First-principles data

compound  symmetry  system  theory  result
CrHfN$_{2}$  P4/mmm, No. 123  -  DFT (r2SCAN)  DOS near E$_{F}$ (about ±0.2 eV) 0.304 states/eV per atom; Fermi velocity averaged over the Fermi surface 6.400 10⁵ m/s; degree of spin polarisation around E$_{F}$ 32.57 %; largest on-site spin moment 3.006 μB
RuFeTe4  P2/m  -  DFT (LDA)  d$_{min}$(Fe–first shell) 2.496 angstrom; maximum first-shell Fe–neighbour separation r$_{max}$ 2.532 angstrom
hafnium niobium oxide HfNbO₄  P-4m2  +1.5% uniaxial strain along [100]  DFT (PBEsol)  volume per atom 10.6 Å³/atom
Cd3SSe2  Immm  -  PET-MAD-S 1.6 (machine-learned potential)  bulk modulus 69 GPa